Compound; Space group; Case; Method; Remark; Lowest principal value of the elastic dipole difference, saddle point minus orientation-averaged ground state (positive = expansive) [eV]; Intermediate principal value of the saddle-point elastic dipole tensor relative to the orientation-averaged ground state (positive = expansive) [eV]; Largest eigenvalue of ΔP_ij = P_ij(saddle) − ⟨P_ij(ground state)⟩ averaged over orientations (positive for lattice expansion) [eV]
face-centered cubic Pt; -; V(Pt)-mediated Ag(Pt) diffusion, path: the lowest for long-range travel; DFT-PBEsol; "a rival form or path lies close; this method missed its lab check"; -0.9; 3.0; 11.1
Au; Fm-3m; Sn migration by the vacancy mechanism, path: the lowest for long-range travel, on Au's site, paired with a vacancy of Au; RPBE; "a rival form or path lies close; the same calculation in PBEsol missed its lab check"; 1.0; 1.8; 4.7